Crystal, Case, Functional, Remark, Result
amorphous HfO2 on monolayer MoS2, "O dangling bond (backed by two Hf) (charge +1; 1.8 Å into the amorphous HfO2 from the interface; nearest its centre are O at 0.0 Å, O at 1.5 Å and Hf at 2.2 Å) in a stack", PBEsol on HSE06+D3(BJ) geometries, atoms' shifts narrowly missed their lab check; one small model of the interface, defect-induced initial-state O 1s CLS of a single atom at 3.8 Å from the centre of the defect 0.29 eV; defect-induced initial-state S 2p CLS of a single atom at 3.9 Å from the centre of the defect 0.04 eV
HfO2 on SiO2 (both amorphous), "regular Hf atom (as a self-trapping site) (charge -2; 2.0 Å into the amorphous HfO2 from the interface; nearest its centre are Hf at 0.0 Å, O at 2.0 Å and O at 2.1 Å) in a stack", PBEsol on HSE06 geometries, atoms' shifts narrowly missed their lab check; one small model of the interface; includes a wider rearrangement of the stack, "initial-state ΔBE(O 1s) due to the defect (single atom, higher ΔBE of 2 site types 2.3 Å from defect center) 0.34 eV; defect-induced initial-state Hf 4f CLS of a single atom at 2.9 Å from the centre of the defect -0.95 eV; defect-induced initial-state Hf 4f CLS of a single atom at 3.0 Å from the centre of the defect -0.96 eV; defect-induced initial-state Hf 4f CLS of a single atom at 3.2 Å from the centre of the defect -0.23 eV; defect-induced initial-state Hf 4f CLS of a single atom at 3.3 Å from the centre of the defect -0.22 eV; defect-induced initial-state Si 2p CLS of a single atom at 3.4 Å from the centre of the defect -0.12 eV"
"SiO2 on InGaZnO4 (both amorphous, model 2)", "O vacancy (charge +2; 4.4 Å into the amorphous SiO2 from the interface; nearest its centre are O at 1.7 Å, Si at 2.1 Å and O at 2.7 Å) in a stack", PBEsol on HSE06 geometries, atoms' shifts narrowly missed their lab check; one small model of the interface; not converged with the cell's size, "defect-induced initial-state O 1s CLS of a single atom at 1.7 Å from the centre of the defect 2.73 eV; defect-induced initial-state Si 2p CLS of a single atom at 2.1 Å from the centre of the defect 2.33 eV; defect-induced O 1s BE shift without final-state effects (one atom 2.7 Å from the defect center, lower signed value of the 2 site types there) 1.88 eV; initial-state ΔBE(O 1s) due to the defect (single atom, higher ΔBE of 2 site types 2.7 Å from defect center) 2.11 eV; defect-induced Si 2p BE shift without final-state effects (one atom 2.9 Å from the defect center, lower signed value of the 2 site types there) 2.35 eV; initial-state ΔBE(Si 2p) due to the defect (single atom, higher ΔBE of 2 site types 2.9 Å from defect center) 2.43 eV"
HfO2/SiO2 on strained Si0.75Ge0.25(001) with the in-plane lattice constant of Si, "Si dangling bond (backed by two Si and one Ge) (charge 0; spin moment 1 μB; 0.5 Å into the Si0.75Ge0.25 from the Si0.75Ge0.25/SiO2 interface at the channel's upper face; nearest its centre are Si at 0.0 Å, Si at 2.3 Å and Ge at 2.4 Å) in a stack", PBEsol on HSE06 geometries, atoms' shifts narrowly missed their lab check; one small model of the interface; the alloy is an ordered stand-in, defect-induced initial-state O 1s CLS of a single atom at 4.3 Å from the centre of the defect -0.01 eV
"metal-insulator-metal stack (amorphous HfO2, TiN(001) electrodes, O excess of 5.2 atoms/nm²)", "O vacancy (4.2 Å into the amorphous HfO2 from the electrode's outer plane; nearest its centre are O at 0.2 Å, Hf at 1.9 Å and Hf at 2.1 Å) in a stack", PBEsol on r²SCAN geometries, "atoms' shifts narrowly missed their lab check; one small model of the interface; the stack has a lower, rebuilt form; includes a wider rearrangement of the stack; atoms move off their sites; the defect has rebonded away from its first site", "defect-induced initial-state O 1s CLS of a single atom at 3.3 Å from the centre of the defect 0.09 eV; defect-induced O 1s core-level binding energy shift (initial-state approximation, mean of 3 atoms at 3.5 Å from the defect centre) 0.11 eV; defect-induced initial-state O 1s CLS of a single atom at 3.6 Å from the centre of the defect 0.13 eV"
HfO2 on InGaZnO4 (both amorphous), "interstitial H (charge +1; 1.7 Å into the amorphous HfO2 from the interface; nearest its centre are H at 0.0 Å, O at 1.0 Å and O at 1.7 Å) in a stack", PBEsol on HSE06 geometries, atoms' shifts narrowly missed their lab check; one small model of the interface, defect-induced initial-state O 1s CLS of a single atom at 1.0 Å from the centre of the defect 0.90 eV; defect-induced initial-state O 1s CLS of a single atom at 1.7 Å from the centre of the defect 0.52 eV; defect-induced initial-state O 1s CLS of a single atom at 2.6 Å from the centre of the defect 0.08 eV; defect-induced initial-state Hf 4f CLS of a single atom at 2.6 Å from the centre of the defect 0.28 eV; defect-induced initial-state Zn 2p CLS of a single atom at 2.8 Å from the centre of the defect 0.22 eV; defect-induced initial-state Zn 2p CLS of a single atom at 2.9 Å from the centre of the defect 0.37 eV
amorphous Al2O3 on amorphous In3GaZn2O8, "O vacancy (charge 0; 4.2 Å into the amorphous Al2O3 from the interface; nearest its centre are Al at 1.5 Å, Al at 1.7 Å and Al at 2.3 Å) in a stack", PBEsol on HSE06 geometries, atoms' shifts narrowly missed their lab check; one small model of the interface, "initial-state O 1s BE shift due to the defect for the atom with the highest of 3 distinct values 2.6 Å from its center 0.23 eV; defect-induced initial-state O 1s CLS of a single atom at 2.7 Å from the centre of the defect -0.04 eV; defect-induced initial-state O 1s CLS of a single atom at 2.8 Å from the centre of the defect 1.32 eV; defect-induced O 1s BE shift without final-state effects (one atom 2.9 Å from the defect center, lower signed value of the 2 site types there) 0.01 eV; initial-state ΔBE(O 1s) due to the defect (single atom, higher ΔBE of 2 site types 2.9 Å from defect center) 0.16 eV; defect-induced initial-state Al 2p CLS of a single atom at 2.9 Å from the centre of the defect -0.04 eV"
SiO2/4H-SiC stack with (0001) and (000-1) interfaces, "interstitial C (charge -1; spin moment 1 μB; 1.8 Å into the amorphous SiO2 from the interface at the C face (000-1) of 4H-SiC; nearest its centre are C at 0.0 Å, O at 1.4 Å and Si at 1.8 Å) in a stack", PBEsol on HSE06 geometries, atoms' shifts narrowly missed their lab check; one small model of the interface, "defect-induced initial-state O 1s CLS of a single atom at 1.4 Å from the centre of the defect -0.30 eV; defect-induced initial-state Si 2p CLS of a single atom at 1.8 Å from the centre of the defect -1.26 eV; defect-induced initial-state Si 2p CLS of a single atom at 1.9 Å from the centre of the defect -1.02 eV; defect-induced initial-state Si 2p CLS of a single atom at 2.4 Å from the centre of the defect -0.97 eV; defect-induced O 1s BE shift without final-state effects (one atom 2.5 Å from the defect center, lower signed value of the 2 site types there) -1.49 eV; initial-state ΔBE(O 1s) due to the defect (single atom, higher ΔBE of 2 site types 2.5 Å from defect center) -1.29 eV"
Si(001)/SiO2/HfO2 structure with lanthanum incorporated in the gate dielectric, "Si dangling bond (backed by two Si and one O) (charge +1; 0.9 Å into the Si from the Si/SiO2 interface at the channel's upper face; nearest its centre are Si at 0.0 Å, O at 1.6 Å and Si at 2.3 Å) in a stack", PBEsol on HSE06 geometries, atoms' shifts narrowly missed their lab check; one small model of the interface, defect-induced initial-state O 1s CLS of a single atom at 4.1 Å from the centre of the defect 0.26 eV
SiO2/Si(001), "Si dangling bond (backed by three Si, a model of the Pb1 centre) with added OH (charge 0; 0.5 Å into the amorphous SiO2 from the interface; nearest its centre are O at 0.5 Å, H at 1.0 Å and Si at 1.3 Å) in a stack", PBEsol on HSE06 geometries, atoms' shifts narrowly missed their lab check; one small model of the interface, defect-induced initial-state O 1s CLS of a single atom at 3.3 Å from the centre of the defect 0.08 eV; defect-induced initial-state Si 2p CLS of a single atom at 3.3 Å from the centre of the defect 0.17 eV; defect-induced initial-state O 1s CLS of a single atom at 3.4 Å from the centre of the defect 0.08 eV; defect-induced initial-state Si 2p CLS of a single atom at 3.5 Å from the centre of the defect 0.18 eV; defect-induced initial-state O 1s CLS of a single atom at 3.5 Å from the centre of the defect -0.08 eV; defect-induced initial-state Si 2p CLS of a single atom at 3.8 Å from the centre of the defect 0.03 eV
amorphous Al2O3 between Mo(110) electrodes with 6.2 more O per nm², "interstitial O (3.5 Å into the amorphous Al2O3 from the electrode's outer plane; nearest its centre are O at 0.0 Å, Al at 1.7 Å and Al at 1.8 Å) in a stack", PBEsol on r²SCAN geometries, "atoms' shifts narrowly missed their lab check; one small model of the interface; the stack has a lower, rebuilt form; includes a wider rearrangement of the stack", initial-state O 1s BE shift due to the defect for the atom with the highest of 3 distinct values 3.0 Å from its center -0.11 eV; defect-induced initial-state Mo 3d CLS of a single atom at 3.4 Å from the centre of the defect 0.44 eV; defect-induced initial-state Al 2p CLS of a single atom at 3.6 Å from the centre of the defect -0.34 eV
"metal-insulator-metal stack (amorphous Al2O3, TiN(001) electrodes, O excess of 5.2 atoms/nm²)", "Y on Al's site (3.6 Å into the amorphous Al2O3 from the electrode's outer plane; nearest its centre are Y at 0.0 Å, O at 2.2 Å and O at 2.3 Å) in a stack", PBEsol on r²SCAN geometries, "atoms' shifts narrowly missed their lab check; one small model of the interface; the stack has a lower, rebuilt form; includes a wider rearrangement of the stack; atoms move off their sites", "defect-induced initial-state O 1s CLS of a single atom at 2.7 Å from the centre of the defect 1.10 eV; mean defect-induced chemical shift of the aluminum 2p binding energy (initial state, 2 atoms, lower-valued of 2 environments at 3.2 Å from the defect centre) 0.20 eV; initial-state ΔBE(Al 2p) due to the defect (single atom, higher ΔBE of 2 site types 3.2 Å from defect center) 0.60 eV; defect-induced initial-state Al 2p CLS of a single atom at 3.3 Å from the centre of the defect 0.22 eV; defect-induced O 1s BE shift without final-state effects (one atom 3.4 Å from the defect center, lower signed value of the 2 site types there) -0.03 eV; initial-state ΔBE(O 1s) due to the defect (single atom, higher ΔBE of 2 site types 3.4 Å from defect center) 0.30 eV"